Computed values

| Crystal | Symmetry | System | Method | Remark | Result |
|---|---|---|---|---|---|
| NaSb2 | Fd-3m, #227 | neutral sodium on the antimony site, 48-atom host supercell | r2SCAN | doubtful | electronic DOS in a window of about ±0.4 eV centered on the Fermi energy 0.212 states/eV per atom |
| WMoGe2Si2 | P4mm, #99 | neutral vacant silicon site (next to 5 Ge, 4 Mo and 1 W), 24-atom host supercell | PBEsol | - | electronic DOS in a window of about ±0.4 eV centered on the Fermi energy 0.371 states/eV per atom |
| Li2CdSiGe2 | R3m, #160 | lithium-site lead (site 2 of 2), 1 out of 8 | optB88-vdW | - | electronic DOS in a window of about ±0.4 eV centered on the Fermi energy 0.271 states/eV per atom |
| ZrTaC2 | P4/mmm, #123 | neutral vacant zirconium site, 32-atom host supercell | PBEsol | - | electronic DOS in a window of about ±0.4 eV centered on the Fermi energy 0.271 states/eV per atom |
| Pt3PdSi4 | Pm | As substituting for Si (site 1 of 4), 6.25% As | WC | - | electronic DOS in a window of about ±0.4 eV centered on the Fermi energy 0.286 states/eV per atom |
| Ga2NAs | P3m1, #156 | neutral vacant nitrogen site, 36-atom host supercell | LDA | - | electronic DOS in a window of about ±0.4 eV centered on the Fermi energy 0.169 states/eV per atom |
| Sn2Si4C5Ge | Cm, #8 | - | PBEsol | - | electronic DOS in a window of about ±0.4 eV centered on the Fermi energy 0.130 states/eV per atom |
| costibite cobalt sulfoantimonide | - | neutral antimony on the cobalt site, 24-atom host supercell | PBE | - | electronic DOS in a window of about ±0.4 eV centered on the Fermi energy 0.343 states/eV per atom |
| WGe | P2_13, #198 | germanium-site phosphorus, 6.25% P doping | PBE | - | electronic DOS in a window of about ±0.4 eV centered on the Fermi energy 0.613 states/eV per atom |
| YCoGa5 | P4/mmm | - | LDA | - | electronic DOS in a window of about ±0.4 eV centered on the Fermi energy 0.350 states/eV per atom |
| Mn3Fe4 | R-3m | - | PBEsol | - | electronic DOS in a window of about ±0.4 eV centered on the Fermi energy 1.251 states/eV per atom; spin polarization near the Fermi level 41.48 %; maximum local spin moment 1.977 Bohr magnetons |
| WPtS3Te | P3m1, #156 | tungsten-site tantalum, 1 out of 4 | PBE | - | electronic DOS in a window of about ±0.4 eV centered on the Fermi energy 0.543 states/eV per atom |